Simulation summary

According to GGA-PBEsol, V3Co2Pd2Cu (P4/mmm) has a net moment of 0.0 μB per atom.
At the r²SCAN level, MoCoSi (Imma, #74) shows a net moment of 0.0 μB per atom.
According to r²SCAN, Sc3SiS2 (Immm) has a net moment of 0.0 μB per atom.
At the r2SCAN+U level, NiCo2F8 (P1, #1) shows a net moment of 0.0 μB per atom.
According to r²SCAN, YScMnNiIr (P2_1/c, #14) has a net moment of 0.0 μB per atom.
According to r²SCAN, TiGe (Pnma, #62) has a net moment of 0.0 μB per atom.
At the r2SCAN+rVV10 level, InS (C2/m, #12) shows a net moment of 0.0 μB per atom.
At the r²SCAN level, Zr3Ge2 (P4/mbm, #127) shows a net moment of 0.0 μB per atom.
According to r2SCAN+U+rVV10, CoWO3(SeO4) (P-1, #2) has a net moment of 0.0 μB per atom.
According to r²SCAN, B1 CsF has a net moment of 0.0 μB per atom.
According to r2SCAN+U, LuCu6O8 (Pm-3, #200) (remark: the magnetic order is undecided) has a net moment of 0.0 μB per atom.
At the r²SCAN level, BaY2Te4 (Pnma) shows a net moment of 0.0 μB per atom.
According to r²SCAN, MgSi (P2_1/m, #11) has a net moment of 0.0 μB per atom.
At the r²SCAN level, MgS (I4cm, #108) shows a net moment of 0.0 μB per atom.
At the r2SCAN+U level, CaMnAl2O6 (C2/m, #12) shows a net moment of 0.0 μB per atom.
At the r²SCAN level, PaUOs4 (F-43m, #216) shows a net moment of 0.4 μB per atom.
According to r2SCAN+rVV10, LiAg3Hg2Ge2Te8 (P-4, #81) has a net moment of 0.0 μB per atom.
According to r2SCANh, BaTiS3 (P21/c) has a net moment of 0.0 μB per atom.
At the r²SCAN level, PtAlNbO6 (P-1, #2) shows a net moment of 0.0 μB per atom.
At the r²SCAN level, Bi2SnS5 (P2_1/m, #11) shows a net moment of 0.0 μB per atom.
At the r2SCAN+U level, Bi2V2O7 (Cc) shows a net moment of 0.2 μB per atom.
At the r2SCAN+U level, CuZn3Fe8O16 (P-4m2, #115) shows a net moment of 0.0 μB per atom.
At the r2SCAN+rVV10 level, CuMgNiCoSe4 (P2_1/m, #11) (remark: the magnetic order is undecided) shows a net moment of 0.0 μB per atom.
According to r2SCANh, SrCaFeNbO6 (C2/c) has a net moment of 0.0 μB per atom.
According to r²SCAN, ScCo4Be8 (I4/mmm) has a net moment of 0.0 μB per atom.
According to r2SCAN+rVV10, Y3AlSb4 (R3m, #160) has a net moment of 0.0 μB per atom.
According to r²SCAN, MnAs (P6_3/mmc, #194) has a net moment of 2.0 μB per atom. When MnAs (phase not stated) is measured, the saturation moment per atom is 1.7 μB (low-temperature saturation value).
At the r²SCAN level, ScAl2B6 (P6/mmm) shows a net moment of 0.0 μB per atom.
According to r²SCAN, SrRu2O4 (P2_1/m, #11) has a net moment of 0.0 μB per atom.
According to r2SCAN+rVV10, Mn2NbSn (Fm-3m, #225) has a net moment of 1.4 μB per atom.
At the r²SCAN level, CaIr2O5 (Pm) shows a net moment of 0.0 μB per atom.
According to r2SCAN+U+rVV10, CrMoF7 (P2_1/c, #14) has a net moment of 0.0 μB per atom.